DLPNO-CCSD(T)/CBS//B3LYP-D4 plus ωB97M-V/SMD solvation predicts that the Si(OH)₃-SiH₂OH + HO₂⁻ reaction in water (Si–Si bond oxidation, silicon cluster model) (3 further explicit waters, etchant at 1 mol/L, multistep oxidation) (remark: this method missed its lab check; no saddle was found, so a constrained structure stands in for it) has an activation free energy from the separated reactants to the first transition state (Si–O bond formation) at 25 °C of 15.9 kJ mol⁻¹.
LC-ωPBE-D3(BJ)/SMD//B3LYP-D4 gives the aqueous cleavage of the Si-O bond of Si(OSi(OH)3)2F-OSi(OH)3 (a cluster model of SiO2) by water (helped by H3PO4) (3 further explicit waters, etchant at 1 mol/L, associative path) (remark: this method missed its lab check; in ωB97M-V/SMD it lies below a neighboring minimum, so is no barrier from that side) an activation free energy from the separated reactants to the first transition state (Si–O bond formation) at 25 °C of 52.5 kJ mol⁻¹, a free energy of the hydrogen-transfer transition state TS2 with respect to the isolated reactants at 25 °C of 52.1 kJ mol⁻¹ and a Gibbs free energy of TS3 (H transfer) relative to the separated reactants at 25 °C of 48.2 kJ mol⁻¹.
ωB97M-V/SMD//B3LYP-D4 gives the aqueous oxidation of the Si-H bond of Si(SiH3)(OH)2-H (a cluster model of silicon) by H2O2 (3 further explicit waters, etchant at 1 mol/L, multistep oxidation) (remark: this method missed its lab check; in ωB97M-V/SMD it lies below a neighboring minimum, so is no barrier from that side) a Gibbs energy of activation for TS1 measured from the separated reactants (Si-O formation and H transfer, 25 °C) of 66.6 kJ mol⁻¹.
PBE0-D3(BJ)/SMD//B3LYP-D4 gives the aqueous cleavage of the Si-N bond of SiF2-NH in the ring SiF2NH(SiH2NH)2 (a cluster model of silicon nitride) by HF with H3O⁺ (3 further explicit waters, etchant at 1 mol/L, its parts already together, associative path) (remark: this method missed its lab check; in ωB97M-V/SMD it lies below a neighboring minimum, so is no barrier from that side) a Gibbs energy of activation for TS1 measured from the separated reactants (Si-F formation and H transfer, 25 °C) of 33.0 kJ mol⁻¹.
PBE0-D3(BJ)/SMD//B3LYP-D4 gives Ge-Ge bond oxidation by HO₂⁻ in water (Ge cluster model GeHF₂-GeH₃) (3 further explicit waters, etchant at 1 mol/L, multistep oxidation) (remark: this method missed its lab check; no saddle was found, so a constrained structure stands in for it; in ωB97M-V/SMD it lies below a neighboring minimum, so is no barrier from that side) an activation free energy from the separated reactants to the first transition state (Ge–O bond formation) at 25 °C of 21.0 kJ mol⁻¹.
LC-ωPBE-D3(BJ)/SMD//B3LYP-D4 gives the aqueous cleavage of the Si-N bond of Si(NHSiH3)3-NH2 (a cluster model of silicon nitride) by H3PO4 with H3O⁺ (3 further explicit waters, etchant at 1 mol/L, its parts already together, associative path) (remark: this method missed its lab check; in ωB97M-V/SMD it lies below a neighboring minimum, so is no barrier from that side) an activation free energy from the separated reactants to the first transition state (Si–O bond formation) at 25 °C of -18.9 kJ mol⁻¹.
DLPNO-CCSD(T)/CBS//B3LYP-D4 plus ωB97M-V/SMD solvation predicts that the Si–F bond-breaking reaction of SiH₂(SiH₃)–F, a cluster model for Si following halogen-based etching, with OH⁻(aq) (3 further explicit waters, etchant at 1 mol/L, associative path) (remark: this method missed its lab check; no saddle was found, so a constrained structure stands in for it; in ωB97M-V/SMD it lies below a neighboring minimum, so is no barrier from that side) has a Gibbs energy of activation for TS1 measured from the separated reactants (Si-O formation and H transfer, 25 °C) of 34.9 kJ mol⁻¹.
ωB97M-V/SMD//B3LYP-D4 gives attack by HF₂⁻(aq) on the SiON model cluster Si(OSiH₃)₂(NH₂)-OSiH₃ with rupture of the Si–O bond (3 further explicit waters, etchant at 1 mol/L, associative path) (remark: this method missed its lab check; in ωB97M-V/SMD it lies below a neighboring minimum, so is no barrier from that side) an activation free energy from the separated reactants to the first transition state (Si–F bond formation) at 25 °C of 38.0 kJ mol⁻¹.
DLPNO-CCSD(T)/CBS//B3LYP-D4 plus ωB97M-V/SMD solvation gives the oxidation of the Ge–Si bond in the SiGe cluster model GeH₂(SiH₃)-SiH₃ by HO₂⁻ in water (2 further explicit waters, etchant at 1 mol/L, multistep oxidation) (remark: this method missed its lab check; the vibrations don't confirm a saddle) an activation free energy from the separated reactants to the first transition state (Si–O bond formation) at 25 °C of 36.6 kJ mol⁻¹.
ωB97M-V/SMD//B3LYP-D4 gives the aqueous cleavage of the Ge-Ge bond of Ge(GeH3)(OH)2-GeH3 (a cluster model of germanium) by two HF (3 further explicit waters, etchant at 1 mol/L, its parts already together, associative path) (remark: this method missed its lab check; in ωB97M-V/SMD it lies below a neighboring minimum, so is no barrier from that side) a ΔG(separated reactants → TS1) for Ge-F formation with 2 H transfers at 25 °C of 47.8 kJ mol⁻¹.
PBE0-D3(BJ)/SMD//B3LYP-D4 gives the aqueous reaction of H₃PO₄ with the In-silicate model cluster [In(OH)₃-OSi(OH)₃]⁻ to break the In-O bond (3 further explicit waters, etchant at 1 mol/L, a path on which the metal first binds the new group) (remark: this method missed its lab check; no saddle was found, so a constrained structure stands in for it; includes the metal's uptake of water; the metal may hold too few waters; forms with a further bridge, which can be much lower, were left out) an activation free energy from the separated reactants to the first transition state (In–O bond formation) at 25 °C of -35.3 kJ mol⁻¹.
ωB97M-V/C-PCM//B3LYP-D4 gives H₃O⁺-mediated Si–N hydrolysis in the SiN_x cluster model Si(NH₂)₃-NHSiF₃ in aqueous acid (3 further explicit waters, etchant at 1 mol/L, associative path) (remark: this method missed its lab check; the vibrations don't confirm a saddle) an activation free energy from the separated reactants to the first transition state (Si–O bond formation) at 25 °C of 0.2 kJ mol⁻¹.
ωB97M-V/C-PCM//B3LYP-D4 gives the aqueous cleavage of the Si-Si bond of Si(OSiH3)(SiH3)(OH)-SiH3 (a cluster model of silicon with oxygen) by water (3 further explicit waters, in pure water, associative path) (remark: this method missed its lab check; in ωB97M-V/SMD it lies below a neighboring minimum, so is no barrier from that side) a ΔG(separated reactants → TS1) for Si-O formation with 2 H transfers at 25 °C of 89.1 kJ mol⁻¹ and a Gibbs free energy of TS3 (H transfer) relative to the separated reactants at 25 °C of 78.2 kJ mol⁻¹.
PBE0-D3(BJ)/SMD//B3LYP-D4 predicts that the aqueous cleavage of the Ti-O bond of Ti(OH)2F-OTi(OH)3 (a cluster model of TiO2) by HF with H3O⁺ (3 further explicit waters, etchant at 1 mol/L, its parts already together, a path on which the metal first binds the new group) (remark: this method missed its lab check; the vibrations don't confirm a saddle; includes the metal's uptake of water; the metal may hold too few waters; forms with a further bridge, which can be much lower, were left out) has a ΔG(separated reactants → TS1) for Ti-F formation with 2 H transfers at 25 °C of 20.5 kJ mol⁻¹.
PBE0-D3(BJ)/SMD//B3LYP-D4 predicts that the aqueous Sn(OH)₃-OSn(OH)₃ + HF reaction (Sn–O cleavage, SnO₂ cluster model) (no further explicit waters, etchant at 1 mol/L, a path on which the metal first binds the new group) (remark: this method missed its lab check; in ωB97M-V/SMD it lies below a neighboring minimum, so is no barrier from that side; includes the metal's uptake of water; the metal may hold too few waters; forms with a further bridge, which can be much lower, were left out) has a Gibbs energy of activation for TS1 measured from the separated reactants (Sn-F formation and H transfer, 25 °C) of -2.0 kJ mol⁻¹.
r2SCAN-D4/SMD//B3LYP-D4 predicts that aqueous Ge-Si scission with HF₂⁻ as the etching species (GeH(GeH₃)₂-SiH₃ cluster for SiGe) (3 further explicit waters, etchant at 1 mol/L, direct path with no adduct) (remark: this method missed its lab check; no saddle was found, so a constrained structure stands in for it) has a relative Gibbs free energy of TS1 (Ge-F bond making, Ge-Si bond breaking, 25 °C, separated reactants = 0) of 176.3 kJ mol⁻¹.
PBE0-D3(BJ)/SMD//B3LYP-D4 gives F⁻-induced Si–Si bond scission in the silicon model cluster Si(SiH₃)F₂–SiH₃ in water (3 further explicit waters, etchant at 1 mol/L, associative path) (remark: this method missed its lab check; no saddle was found, so a constrained structure stands in for it; in ωB97M-V/SMD it lies below a neighboring minimum, so is no barrier from that side) an activation free energy from the separated reactants to the first transition state (Si–F bond formation) at 25 °C of 32.2 kJ mol⁻¹.
DLPNO-CCSD(T)/CBS//B3LYP-D4 plus ωB97M-V/SMD solvation predicts that the aqueous cleavage of the Si-O bond of SiH2(SiH3)-OH (a cluster model of silicon) by F⁻ (3 further explicit waters, etchant at 1 mol/L, associative path) (remark: this method missed its lab check; no saddle was found, so a constrained structure stands in for it) has an activation free energy from the separated reactants to the first transition state (Si–F bond formation) at 25 °C of 51.1 kJ mol⁻¹ and a ΔG(TS2, Si–O cleavage + H transfer) vs. separated reactants at 25 °C of 85.2 kJ mol⁻¹.
PBE0-D3(BJ)/SMD//B3LYP-D4 predicts that the aqueous cleavage of the Si-O bond of Si(CH3)(OH)2-OSiH3 (a cluster model of a low-k organosilicate) by water (helped by H2PO4⁻) (3 further explicit waters, etchant at 1 mol/L, associative path) (remark: this method missed its lab check; in ωB97M-V/SMD it lies below a neighboring minimum, so is no barrier from that side) has a Gibbs energy of activation for TS1 measured from the separated reactants (Si-O formation and H transfer, 25 °C) of 68.2 kJ mol⁻¹ and a ΔG(TS2, Si–O cleavage + H transfer) vs. separated reactants at 25 °C of 77.4 kJ mol⁻¹.
LC-ωPBE-D3(BJ)/SMD//B3LYP-D4 gives the reaction in which H₃PO₄ cleaves the B–O bond of the borosilicate glass model fragment B(OH)F-OSi(OH)₃ in an aqueous medium (3 further explicit waters, etchant at 1 mol/L, associative path) (remark: this method missed its lab check; in ωB97M-V/SMD it lies below a neighboring minimum, so is no barrier from that side) a ΔG(separated reactants → TS1) for B-O formation with 2 H transfers at 25 °C of 28.6 kJ mol⁻¹.
r2SCAN-D4/SMD//B3LYP-D4 gives the cleavage of the Si–O bond by H₂O₂ (O–O bond retained) in water for the Si(OSiH₃)₂(OH)-OSiH₃ cluster model of SiO₂ (3 further explicit waters, etchant at 1 mol/L, associative path) (remark: this method missed its lab check; in ωB97M-V/SMD it lies below a neighboring minimum, so is no barrier from that side) a Gibbs energy of activation for TS1 measured from the separated reactants (Si-O formation and H transfer, 25 °C) of 61.3 kJ mol⁻¹.
PBE0-D3(BJ)/SMD//B3LYP-D4 predicts that the aqueous cleavage of the Si-O bond of Si-OH at a corner of the cube Si8O12, whose other corners bear H (a cluster model of SiO2) by HF (3 further explicit waters, etchant at 1 mol/L, associative path) (remark: this method missed its lab check; in ωB97M-V/SMD it lies below a neighboring minimum, so is no barrier from that side) has a Gibbs energy of activation for TS1 measured from the separated reactants (Si-F formation and H transfer, 25 °C) of 41.7 kJ mol⁻¹.
ωB97M-V/C-PCM//B3LYP-D4 gives Ti–O bond cleavage in the titanium silicate cluster model Ti(OH)₃–OSi(OH)₃ by HF with H₃O⁺ in aqueous solution (3 further explicit waters, etchant at 1 mol/L, its parts already together, a path on which the metal first binds the new group) (remark: this method missed its lab check; in ωB97M-V/SMD it lies below a neighboring minimum, so is no barrier from that side; includes the metal's uptake of water; the metal may hold too few waters; forms with a further bridge, which can be much lower, were left out) a Gibbs energy of activation for TS1 measured from the separated reactants (Ti-F formation and H transfer, 25 °C) of -24.9 kJ mol⁻¹.
LC-ωPBE-D3(BJ)/SMD//B3LYP-D4 gives the aqueous cleavage of the As-O bond of As(OH)2-OAs(OH)2 (a cluster model of the native oxide of a III-V compound of As) by water (3 further explicit waters, in pure water, associative path) (remark: this method missed its lab check; in ωB97M-V/SMD it lies below a neighboring minimum, so is no barrier from that side) an activation free energy from the separated reactants to the first transition state (As–O bond formation) at 25 °C of 83.1 kJ mol⁻¹.